Simulation summary

Q: What does r²SCANh give for tetragonal VBe$_{15}$Si$_{16}$As$_{32}$ in I$\bar{4}$?
A: The mass density is 4.12 g cm⁻³ and the energy relative to competing phases is 30 meV per atom.

Q: What does HSE06+D3 give for orthorhombic TlSnBr$_2$F in Imm2?
A: The net spin moment is 0.00 μB/atom.

Task: estimate the PBEsol result for cubic Hf$_4$CoAg in F$\bar{4}$3m.
Answer: bulk modulus 134 GPa

Task: estimate the r2SCAN result for rhombohedral Sc$_2$O$_3$ in R$\bar{3}$c (nonmagnetic calculation).
Answer: formation energy from the elements -3.82 eV per atom
When Sc2O3 (Ia-3) is measured, the formation enthalpy is -1909.9 kJ/mol (298 K).

Q: What does r2SCAN give for D019 Fe$_3$Ga?
A: The formation energy from the elements is -0.09 eV per atom.

Task: estimate the r2SCAN result for AgCd2AlS4 in I-42m.
Answer: bulk modulus 64 GPa

Q: What does r2SCAN give for the (11-21) surface of NbGe2 in P6222?
A: The ΔE_F* (r2SCAN) is -1.794 eV.

Q: What does r²SCAN+rVV10 give for rhombohedral Hf$_4$N$_3$ in R3m?
A: The largest local moment is 0.10 μB, the μ_0M_s is 0.09 T and the spin polarization ratio at the Fermi energy (absolute value) is 69 %.